Relaxed structures from a DFT study of Ru on W's site at the ⟨100⟩ edge dislocation in W (Im-3m)

They can include metastable forms and reference structures, such as a clean host or a free molecule. Learned potentials proposed many of the starting structures, and made any amorphous part.

The defect in the dipole's cell (RuW587), relaxed in PBEsol with the first 382 atoms held:
588
Lattice="33.445 0 0 0.0809 31.2054 2.2307 0 0 8.9226" pbc="T T T"
W 15.821 0.064 2.232
W 12.425 0.322 2.232
W 24.232 1.835 2.231
W 20.968 1.888 2.232
W 27.504 1.912 2.231
W 30.802 2.045 2.232
W 17.658 2.068 2.232
W 0.664 2.185 2.232
W 3.999 2.333 2.232
W 14.274 2.309 2.232
W 7.396 2.539 2.232
W 10.779 2.627 2.232
W 22.636 4.068 2.231
W 25.859 4.076 2.231
W 19.402 4.161 2.232
W 29.096 4.163 2.231
W 16.137 4.323 2.232
W 32.348 4.284 2.231
W 2.171 4.414 2.232
W 12.809 4.541 2.233
W 5.481 4.56 2.232
W 8.957 4.834 2.232
W 21.084 6.326 2.231
W 24.266 6.288 2.231
W 27.449 6.329 2.231
W 17.896 6.437 2.232
W 30.641 6.422 2.231
W 0.392 6.541 2.232
W 14.69 6.59 2.232
W 3.595 6.667 2.232
W 11.393 6.681 2.233
W 6.807 6.814 2.232
W 22.718 8.534 2.231
W 25.854 8.534 2.232
W 19.59 8.608 2.232
W 28.993 8.598 2.231
W 16.487 8.743 2.232
W 32.126 8.707 2.232
W 1.792 8.837 2.232
W 13.454 8.913 2.232
W 4.85 8.987 2.232
W 7.802 9.185 2.233
W 10.563 9.183 2.232
W 21.205 10.814 2.231
W 24.3 10.77 2.231
W 27.401 10.803 2.231
W 18.135 10.932 2.232
W 30.495 10.9 2.231
W 0.12 11.032 2.232
W 15.109 11.109 2.232
W 3.159 11.185 2.232
W 12.132 11.34 2.232
W 6.156 11.366 2.233
W 9.147 11.52 2.232
W 22.769 13.034 2.231
W 25.846 13.027 2.231
W 19.71 13.134 2.232
W 28.918 13.105 2.231
W 31.969 13.237 2.232
W 16.683 13.304 2.232
W 13.679 13.516 2.232
W 21.245 15.331 2.231
W 24.306 15.262 2.231
W 27.367 15.314 2.231
W 30.408 15.446 2.232
W 18.22 15.505 2.232
W 15.21 15.702 2.232
W 22.773 17.513 2.232
W 25.827 17.508 2.231
W 28.854 17.647 2.232
W 19.751 17.691 2.232
W 16.747 17.902 2.232
W 24.283 19.686 2.232
W 27.274 19.84 2.231
W 21.297 19.866 2.232
W 18.321 20.097 2.232
W 22.867 22.024 2.232
W 25.628 22.022 2.231
W 19.975 22.294 2.232
W 16.943 22.464 2.232
W 26.622 24.393 2.232
W 22.036 24.525 2.231
W 18.74 24.617 2.232
W 24.471 26.372 2.232
W 27.949 26.646 2.232
W 20.621 26.665 2.232
W 17.293 26.883 2.232
W 22.651 28.58 2.232
W 26.033 28.667 2.232
W 19.156 28.898 2.232
W 29.43 28.874 2.232
W 15.771 29.138 2.232
W 24.314 30.817 2.231
W 21.004 30.885 2.232
W 27.634 30.936 2.232
W 17.608 31.142 2.232
W 30.98 31.095 2.232
W 14.101 0.205 4.463
W 22.601 1.844 4.462
W 25.863 1.861 4.462
W 19.317 1.969 4.462
W 29.15 1.976 4.462
W 32.454 2.115 4.462
W 15.971 2.182 4.463
W 2.324 2.257 4.463
W 5.684 2.424 4.463
W 12.457 2.529 4.462
W 9.075 2.605 4.463
W 21.022 4.102 4.462
W 24.245 4.059 4.462
W 27.475 4.113 4.462
W 17.77 4.238 4.462
W 30.719 4.221 4.462
W 0.532 4.348 4.462
W 14.488 4.428 4.463
W 3.808 4.481 4.462
W 7.179 4.674 4.463
W 10.594 4.912 4.462
W 22.674 6.297 4.462
W 25.855 6.3 4.462
W 19.489 6.374 4.462
W 29.042 6.37 4.462
W 16.29 6.512 4.463
W 32.237 6.48 4.462
W 1.988 6.603 4.462
W 5.187 6.731 4.463
W 13.061 6.655 4.463
W 8.479 6.904 4.462
W 24.284 8.525 4.462
W 21.151 8.563 4.462
W 27.423 8.559 4.462
W 30.56 8.65 4.462
W 18.032 8.67 4.462
W 0.24 8.77 4.463
W 14.951 8.826 4.463
W 3.329 8.908 4.463
W 11.968 9.009 4.462
W 6.335 9.067 4.464
W 9.197 9.36 4.463
W 22.75 10.782 4.462
W 25.85 10.777 4.462
W 28.95 10.845 4.462
W 19.666 10.865 4.462
W 16.614 11.014 4.463
W 32.033 10.962 4.462
W 1.644 11.107 4.463
W 13.614 11.212 4.463
W 4.661 11.273 4.463
W 7.637 11.475 4.463
W 10.658 11.481 4.463
W 24.307 13.019 4.462
W 21.236 13.073 4.462
W 27.384 13.057 4.462
W 18.192 13.211 4.462
W 30.446 13.166 4.462
W 0.043 13.313 4.463
W 15.179 13.408 4.463
W 12.176 13.619 4.463
W 22.773 15.28 4.462
W 25.84 15.273 4.462
W 19.729 15.409 4.462
W 28.889 15.375 4.462
W 16.715 15.603 4.463
W 24.299 17.484 4.462
W 21.254 17.587 4.462
W 27.344 17.567 4.462
W 18.251 17.799 4.463
W 22.772 19.725 4.462
W 25.793 19.731 4.462
W 28.769 19.934 4.463
W 19.815 19.994 4.463
W 16.815 20.193 4.462
W 24.233 21.846 4.462
W 27.095 22.14 4.462
W 21.462 22.197 4.463
W 18.479 22.38 4.463
W 24.951 24.303 4.463
W 28.242 24.476 4.462
W 20.368 24.551 4.462
W 17.139 24.695 4.463
W 22.834 26.295 4.463
W 26.25 26.533 4.463
W 18.942 26.778 4.462
W 24.354 28.601 4.462
W 20.972 28.678 4.463
W 27.746 28.783 4.462
W 17.459 29.025 4.463
W 22.663 30.819 4.462
W 25.969 30.86 4.463
W 19.329 31.001 4.462
W 29.31 31.017 4.463
W 15.821 0.064 6.694
W 12.425 0.322 6.694
W 24.232 1.835 6.693
W 20.968 1.888 6.693
W 27.504 1.912 6.693
W 30.802 2.045 6.693
W 17.658 2.068 6.693
W 0.664 2.185 6.693
W 3.999 2.333 6.693
W 14.274 2.309 6.694
W 7.396 2.539 6.694
W 10.779 2.627 6.694
W 22.636 4.068 6.693
W 25.859 4.076 6.693
W 19.402 4.161 6.693
W 29.096 4.163 6.693
W 16.137 4.323 6.693
W 32.348 4.284 6.693
W 2.171 4.414 6.693
W 12.809 4.541 6.694
W 5.481 4.56 6.694
W 8.957 4.834 6.694
W 21.084 6.326 6.693
W 24.266 6.288 6.693
W 27.449 6.329 6.693
W 17.896 6.437 6.693
W 30.641 6.422 6.693
W 0.392 6.541 6.693
W 14.69 6.59 6.693
W 3.595 6.667 6.693
W 11.393 6.681 6.694
W 6.807 6.814 6.693
W 22.718 8.534 6.693
W 25.854 8.534 6.693
W 19.59 8.608 6.693
W 28.993 8.598 6.693
W 16.487 8.743 6.693
W 32.126 8.707 6.693
W 1.792 8.837 6.693
W 13.454 8.913 6.693
W 4.85 8.987 6.694
W 7.802 9.185 6.694
W 10.563 9.183 6.694
W 21.205 10.814 6.693
W 24.3 10.77 6.692
W 27.401 10.803 6.693
W 18.135 10.932 6.693
W 30.495 10.9 6.693
W 0.12 11.032 6.693
W 15.109 11.109 6.693
W 3.159 11.185 6.693
W 12.132 11.34 6.693
W 6.156 11.366 6.694
W 9.147 11.52 6.694
W 22.769 13.034 6.693
W 25.846 13.027 6.693
W 19.71 13.134 6.693
W 28.918 13.105 6.693
W 31.969 13.237 6.693
W 16.683 13.304 6.693
W 13.679 13.516 6.694
W 21.245 15.331 6.693
W 24.306 15.262 6.693
W 27.367 15.314 6.692
W 30.408 15.446 6.693
W 18.22 15.505 6.693
W 15.21 15.702 6.693
W 22.773 17.513 6.693
W 25.827 17.508 6.693
W 28.854 17.647 6.693
W 19.751 17.691 6.693
W 16.747 17.902 6.693
W 24.283 19.686 6.693
W 27.274 19.84 6.693
W 21.297 19.866 6.693
W 18.321 20.097 6.693
W 22.867 22.024 6.693
W 25.628 22.022 6.692
W 19.975 22.294 6.693
W 16.943 22.464 6.693
W 26.622 24.393 6.693
W 22.036 24.525 6.692
W 18.74 24.617 6.693
W 24.471 26.372 6.693
W 27.949 26.646 6.693
W 20.621 26.665 6.693
W 17.293 26.883 6.693
W 22.651 28.58 6.693
W 26.033 28.667 6.693
W 19.156 28.898 6.693
W 29.43 28.874 6.694
W 15.771 29.138 6.694
W 24.314 30.817 6.693
W 21.004 30.885 6.693
W 27.634 30.936 6.693
W 17.608 31.142 6.693
W 30.98 31.095 6.693
W 14.101 0.205 8.925
W 22.601 1.844 8.924
W 25.863 1.861 8.924
W 19.317 1.969 8.924
W 29.15 1.976 8.924
W 32.454 2.115 8.924
W 15.971 2.182 8.924
W 2.324 2.257 8.924
W 5.684 2.424 8.925
W 12.457 2.529 8.924
W 9.075 2.605 8.925
W 21.022 4.102 8.924
W 24.245 4.059 8.924
W 27.475 4.113 8.924
W 17.77 4.238 8.924
W 30.719 4.221 8.924
W 0.532 4.348 8.924
W 14.488 4.428 8.925
W 3.808 4.481 8.924
W 7.179 4.674 8.924
W 10.594 4.912 8.924
W 22.674 6.297 8.924
W 25.855 6.3 8.924
W 19.489 6.374 8.924
W 29.042 6.37 8.923
W 16.29 6.512 8.924
W 32.237 6.48 8.924
W 1.988 6.603 8.924
W 5.187 6.731 8.925
W 13.061 6.655 8.925
W 8.479 6.904 8.924
W 24.284 8.525 8.924
W 21.151 8.563 8.924
W 27.423 8.559 8.924
W 30.56 8.65 8.924
W 18.032 8.67 8.924
W 0.24 8.77 8.924
W 14.951 8.826 8.924
W 3.329 8.908 8.924
W 11.968 9.009 8.924
W 6.335 9.067 8.925
W 9.196 9.36 8.925
W 22.75 10.782 8.924
W 25.85 10.777 8.924
W 28.95 10.845 8.924
W 19.666 10.865 8.924
W 16.614 11.014 8.925
W 32.033 10.962 8.924
W 1.644 11.107 8.925
W 13.614 11.212 8.924
W 4.661 11.273 8.925
W 7.637 11.475 8.925
W 10.658 11.481 8.925
W 24.307 13.019 8.924
W 21.236 13.073 8.924
W 27.384 13.057 8.924
W 18.192 13.211 8.924
W 30.446 13.166 8.924
W 0.043 13.313 8.925
W 15.179 13.408 8.924
W 12.176 13.619 8.925
W 22.773 15.28 8.924
W 25.84 15.273 8.924
W 19.729 15.409 8.924
W 28.889 15.375 8.924
W 16.715 15.603 8.924
W 24.299 17.484 8.923
W 21.254 17.587 8.923
W 27.344 17.567 8.923
W 18.251 17.799 8.923
W 22.772 19.725 8.923
W 25.793 19.731 8.923
W 28.769 19.934 8.923
W 19.815 19.994 8.923
W 16.815 20.193 8.923
W 24.233 21.846 8.923
W 27.095 22.14 8.923
W 21.462 22.197 8.924
W 18.479 22.38 8.923
W 24.951 24.303 8.924
W 28.242 24.476 8.923
W 20.368 24.551 8.923
W 17.139 24.695 8.923
W 22.834 26.295 8.924
W 26.25 26.533 8.923
W 18.942 26.778 8.923
W 24.354 28.601 8.923
W 20.972 28.678 8.924
W 27.746 28.783 8.923
W 17.459 29.025 8.923
W 22.663 30.819 8.923
W 25.969 30.86 8.923
W 19.329 31.001 8.923
W 29.31 31.017 8.923
W 2.45 0.112 2.232
W 5.795 0.269 2.232
W 9.115 0.389 2.233
W 1.558 13.393 2.232
W 4.577 13.56 2.233
W 7.603 13.699 2.233
W 10.656 13.695 2.232
W 33.437 15.603 2.232
W 3.022 15.76 2.232
W 6.063 15.896 2.232
W 9.124 15.945 2.232
W 12.184 15.875 2.232
W 31.873 17.815 2.232
W 1.462 17.971 2.231
W 4.513 18.105 2.234
W 13.719 18.073 2.232
W 7.582 18.181 2.233
W 10.659 18.174 2.232
W 30.272 20.022 2.232
W 33.312 20.175 2.232
W 2.94 20.309 2.235
W 15.294 20.275 2.232
W 6.028 20.423 2.248
W 9.124 20.439 2.236
W 12.222 20.393 2.233
W 28.58 22.219 2.233
W 31.64 22.369 2.232
W 1.307 22.499 2.232
W 4.432 22.61 2.222
W 13.837 22.599 2.231
W 7.579 22.675 2.222
W 10.708 22.672 2.233
W 29.835 24.54 2.232
W 33.039 24.665 2.233
W 2.793 24.781 2.236
W 15.533 24.769 2.232
W 9.16 24.915 2.236
W 12.344 24.88 2.233
W 31.259 26.792 2.232
W 1.083 26.921 2.232
W 4.335 27.042 2.232
W 14.026 27.045 2.232
W 7.569 27.128 2.233
W 10.792 27.136 2.232
W 32.765 29.022 2.232
W 2.628 29.161 2.232
W 5.925 29.291 2.231
W 12.461 29.319 2.232
W 9.197 29.371 2.232
W 5.98 24.858 2.251
W 0.783 0.035 4.463
W 4.12 0.188 4.463
W 7.46 0.344 4.463
W 10.765 0.387 4.463
W 3.068 13.475 4.463
W 6.086 13.64 4.463
W 9.131 13.722 4.463
W 31.924 15.524 4.463
W 1.507 15.684 4.463
W 4.541 15.833 4.463
W 13.699 15.798 4.463
W 7.589 15.935 4.463
W 10.656 15.928 4.463
W 30.362 17.733 4.463
W 33.387 17.894 4.462
W 2.982 18.036 4.463
W 15.238 17.996 4.462
W 12.194 18.134 4.463
W 6.046 18.155 4.463
W 9.124 18.185 4.463
W 31.787 20.101 4.462
W 1.401 20.245 4.463
W 13.762 20.343 4.463
W 4.476 20.355 4.462
W 7.582 20.423 4.463
W 10.675 20.426 4.463
W 30.104 22.298 4.462
W 33.201 22.437 4.463
W 15.395 22.537 4.463
W 2.898 22.558 4.463
W 12.268 22.643 4.463
Ru 6.009 22.652 4.463
W 9.117 22.68 4.463
W 31.443 24.602 4.463
W 1.197 24.725 4.463
W 4.381 24.845 4.464
W 13.938 24.832 4.462
W 7.58 24.915 4.463
W 10.751 24.908 4.463
W 29.621 26.726 4.463
W 32.898 26.858 4.463
W 2.709 26.987 4.463
W 15.659 26.968 4.463
W 5.954 27.087 4.463
W 12.407 27.104 4.463
W 9.186 27.151 4.463
W 31.106 28.949 4.463
W 0.977 29.089 4.463
W 4.281 29.23 4.463
W 14.111 29.237 4.463
W 7.565 29.344 4.463
W 10.827 29.362 4.463
W 32.647 31.17 4.462
W 2.45 0.111 6.693
W 5.795 0.269 6.694
W 9.114 0.388 6.694
W 1.558 13.393 6.694
W 4.577 13.56 6.694
W 7.603 13.699 6.694
W 10.656 13.695 6.694
W 33.437 15.603 6.694
W 3.022 15.76 6.694
W 6.063 15.896 6.695
W 9.124 15.945 6.694
W 12.184 15.875 6.694
W 31.873 17.815 6.693
W 1.462 17.971 6.694
W 4.513 18.104 6.693
W 13.719 18.073 6.693
W 7.582 18.182 6.693
W 10.659 18.174 6.695
W 30.272 20.022 6.693
W 33.312 20.174 6.693
W 2.94 20.309 6.691
W 15.294 20.275 6.693
W 6.029 20.423 6.678
W 9.125 20.439 6.691
W 12.222 20.393 6.693
W 28.58 22.219 6.692
W 31.64 22.369 6.694
W 1.307 22.499 6.693
W 4.432 22.61 6.704
W 13.837 22.599 6.694
W 7.58 22.674 6.704
W 10.708 22.672 6.693
W 29.835 24.54 6.693
W 33.039 24.665 6.693
W 2.793 24.781 6.691
W 15.532 24.769 6.693
W 5.98 24.858 6.676
W 9.16 24.916 6.691
W 12.344 24.88 6.693
W 31.259 26.792 6.693
W 1.083 26.921 6.694
W 4.335 27.042 6.694
W 14.026 27.045 6.693
W 7.569 27.128 6.694
W 10.792 27.137 6.694
W 32.765 29.022 6.693
W 2.628 29.161 6.694
W 5.925 29.291 6.695
W 12.461 29.319 6.694
W 9.197 29.371 6.694
W 0.783 0.035 8.924
W 4.12 0.188 8.924
W 7.46 0.344 8.924
W 10.765 0.387 8.925
W 3.068 13.475 8.924
W 6.086 13.64 8.925
W 9.13 13.723 8.925
W 31.923 15.523 8.924
W 1.507 15.684 8.924
W 4.541 15.833 8.924
W 13.7 15.798 8.924
W 7.589 15.936 8.924
W 10.656 15.928 8.924
W 30.362 17.732 8.924
W 33.387 17.894 8.924
W 2.985 18.041 8.924
W 15.238 17.996 8.924
W 12.194 18.133 8.924
W 6.046 18.162 8.925
W 9.122 18.189 8.924
W 31.787 20.1 8.924
W 1.399 20.244 8.924
W 13.762 20.342 8.924
W 4.481 20.364 8.924
W 7.577 20.431 8.924
W 10.677 20.424 8.924
W 30.101 22.299 8.924
W 33.19 22.437 8.924
W 15.397 22.537 8.924
W 2.866 22.557 8.924
W 6.006 22.648 8.924
W 12.279 22.643 8.924
W 9.148 22.681 8.924
W 31.443 24.603 8.924
W 1.195 24.726 8.924
W 4.389 24.836 8.925
W 13.938 24.833 8.924
W 7.572 24.904 8.925
W 10.754 24.909 8.924
W 29.621 26.726 8.924
W 32.898 26.858 8.924
W 2.712 26.983 8.925
W 15.66 26.969 8.924
W 5.955 27.081 8.924
W 9.183 27.146 8.924
W 12.408 27.104 8.924
W 31.105 28.95 8.924
W 0.976 29.09 8.924
W 4.28 29.23 8.924
W 14.112 29.237 8.924
W 7.566 29.344 8.924
W 10.828 29.362 8.924
W 32.647 31.17 8.924

The defect in the perfect supercell (RuW251), relaxed in PBEsol with the first 46 atoms held:
252
Lattice="22.0824 0 0 11.0412 20.0759 0 0 0 8.9226" pbc="T T T"
W 11.041 2.231 0
W 11.041 6.692 0
W 9.464 8.923 0
W 12.619 8.923 0
W 15.773 8.923 0
W 20.505 11.153 0
W 23.66 11.153 0
W 26.814 11.153 0
W 22.082 13.384 0
W 22.082 17.845 0
W 11.041 0 2.231
W 11.041 4.461 2.231
W 9.464 6.692 2.231
W 12.619 6.692 2.231
W 7.887 8.923 2.231
W 11.041 8.923 2.231
W 14.196 8.923 2.231
W 18.928 11.153 2.231
W 22.082 11.153 2.231
W 25.237 11.153 2.231
W 20.505 13.384 2.231
W 23.66 13.384 2.231
W 22.082 15.615 2.231
W 11.041 2.231 4.461
W 11.041 6.692 4.461
W 9.464 8.923 4.461
W 12.619 8.923 4.461
W 15.773 8.923 4.461
W 20.505 11.153 4.461
W 23.66 11.153 4.461
W 26.814 11.153 4.461
W 22.082 13.384 4.461
W 22.082 17.845 4.461
W 11.041 0 6.692
W 11.041 4.461 6.692
W 9.464 6.692 6.692
W 12.619 6.692 6.692
W 7.887 8.923 6.692
W 11.041 8.923 6.692
W 14.196 8.923 6.692
W 18.928 11.153 6.692
W 22.082 11.153 6.692
W 25.237 11.153 6.692
W 20.505 13.384 6.692
W 23.66 13.384 6.692
W 22.082 15.615 6.692
Ru 0 0 -0.001
W 6.3 0 -0.001
W 9.462 0 -0.001
W 12.62 0 0.001
W 15.783 0 0
W 18.955 -0.001 0
W 1.582 2.24 0
W 4.729 2.229 0
W 7.885 2.229 0
W 14.197 2.229 0
W 17.354 2.229 -0.001
W 3.156 4.463 -0.001
W 6.309 4.461 0
W 9.464 4.461 0
W 12.618 4.461 0
W 15.773 4.461 0
W 18.926 4.463 0
W 22.082 4.454 0
W 4.73 6.69 0
W 7.885 6.691 0
W 14.197 6.691 0
W 17.351 6.69 0
W 20.506 6.689 0
W 23.658 6.69 0
W 6.309 8.923 0
W 18.928 8.922 0
W 22.082 8.922 0
W 25.237 8.923 0
W 7.886 11.153 0
W 11.041 11.153 0
W 14.196 11.154 0
W 17.35 11.153 0
W 9.465 13.386 0
W 12.617 13.387 0
W 15.772 13.386 0
W 18.927 13.385 0
W 25.238 13.385 0
W 28.393 13.386 0
W 11.041 15.622 -0.001
W 14.197 15.613 0
W 17.35 15.615 0
W 20.505 15.615 0
W 23.66 15.615 0
W 26.814 15.615 0
W 29.968 15.613 0
W 12.623 17.839 0.001
W 15.769 17.847 0
W 18.926 17.847 0
W 25.238 17.847 -0.001
W 28.395 17.846 -0.001
W 1.584 -0.001 2.24
W 4.729 0 2.23
W 7.885 0 2.231
W 14.197 0 2.231
W 17.353 0 2.231
W 20.501 0.001 2.241
W 3.151 2.228 2.228
W 6.308 2.23 2.23
W 9.463 2.23 2.231
W 12.619 2.231 2.231
W 15.775 2.23 2.231
W 18.933 2.228 2.228
W 22.083 2.211 2.214
W 4.731 4.46 2.231
W 7.886 4.461 2.231
W 14.197 4.461 2.23
W 17.352 4.459 2.231
W 20.506 4.457 2.23
W 23.658 4.458 2.23
W 6.309 6.692 2.231
W 15.773 6.692 2.231
W 18.928 6.691 2.231
W 22.082 6.688 2.232
W 25.237 6.691 2.231
W 17.351 8.921 2.231
W 20.506 8.921 2.23
W 23.659 8.921 2.23
W 26.813 8.921 2.231
W 6.31 11.155 2.23
W 9.464 11.155 2.23
W 12.618 11.155 2.23
W 15.772 11.155 2.231
W 7.887 13.384 2.231
W 11.041 13.387 2.231
W 14.195 13.385 2.231
W 17.351 13.384 2.231
W 26.814 13.384 2.231
W 9.466 15.617 2.23
W 12.617 15.619 2.23
W 15.772 15.616 2.231
W 18.927 15.615 2.231
W 25.238 15.615 2.23
W 28.393 15.617 2.231
W 14.192 17.848 2.227
W 17.349 17.846 2.23
W 20.504 17.846 2.23
W 23.66 17.845 2.231
W 26.816 17.846 2.23
W 29.974 17.848 2.227
W 11.04 17.866 2.213
W 0 0 4.461
W 3.157 0 4.462
W 6.309 0 4.461
W 9.463 0 4.462
W 12.619 0 4.461
W 15.773 0 4.462
W 18.925 0 4.461
W 1.576 2.228 4.461
W 4.73 2.231 4.461
W 7.885 2.231 4.462
W 14.197 2.23 4.461
W 17.352 2.231 4.462
W 20.507 2.229 4.461
W 22.082 4.449 4.462
W 3.153 4.459 4.461
W 6.31 4.461 4.461
W 9.464 4.461 4.461
W 12.619 4.461 4.462
W 15.773 4.462 4.462
W 18.928 4.459 4.461
W 4.731 6.69 4.461
W 7.886 6.692 4.462
W 14.196 6.692 4.461
W 17.351 6.69 4.461
W 20.506 6.689 4.462
W 23.659 6.69 4.461
W 6.309 8.922 4.461
W 18.928 8.922 4.461
W 22.082 8.921 4.461
W 25.236 8.921 4.461
W 7.887 11.154 4.461
W 11.041 11.155 4.461
W 14.195 11.154 4.461
W 17.35 11.153 4.461
W 9.464 13.386 4.461
W 12.618 13.387 4.461
W 15.772 13.386 4.461
W 18.927 13.384 4.462
W 25.237 13.384 4.461
W 28.392 13.386 4.461
W 11.041 15.627 4.461
W 14.195 15.617 4.461
W 17.351 15.614 4.461
W 20.505 15.615 4.461
W 23.659 15.615 4.462
W 26.814 15.614 4.462
W 29.97 15.617 4.461
W 12.617 17.847 4.461
W 15.771 17.845 4.461
W 18.926 17.846 4.461
W 25.238 17.845 4.461
W 28.394 17.846 4.462
W 31.547 17.848 4.461
W 1.582 -0.001 6.681
W 4.729 0 6.692
W 7.885 0 6.692
W 14.197 0 6.691
W 17.353 0 6.692
W 20.498 0.001 6.682
W 3.15 2.228 6.695
W 6.308 2.23 6.692
W 9.463 2.231 6.692
W 12.619 2.23 6.692
W 15.774 2.23 6.693
W 18.932 2.228 6.695
W 22.084 2.21 6.709
W 4.731 4.459 6.691
W 7.886 4.461 6.692
W 14.196 4.461 6.692
W 17.352 4.46 6.692
W 20.506 4.457 6.692
W 23.658 4.458 6.692
W 6.309 6.692 6.692
W 15.773 6.692 6.692
W 18.928 6.691 6.691
W 22.082 6.689 6.691
W 25.237 6.691 6.691
W 17.351 8.921 6.692
W 20.505 8.921 6.692
W 23.659 8.921 6.692
W 26.813 8.921 6.692
W 6.31 11.154 6.691
W 9.464 11.155 6.692
W 12.618 11.155 6.692
W 15.772 11.155 6.692
W 7.886 13.384 6.692
W 11.041 13.388 6.69
W 14.195 13.385 6.691
W 17.351 13.384 6.692
W 26.814 13.384 6.692
W 9.466 15.618 6.692
W 12.617 15.618 6.692
W 15.772 15.617 6.691
W 18.926 15.615 6.692
W 25.238 15.615 6.692
W 28.393 15.616 6.691
W 14.191 17.848 6.694
W 17.349 17.846 6.692
W 20.504 17.845 6.692
W 23.66 17.846 6.692
W 26.815 17.846 6.693
W 29.973 17.848 6.695
W 11.04 17.865 6.708
W 3.127 0.001 8.922
W 20.501 2.237 8.922
W 31.542 17.837 8.921
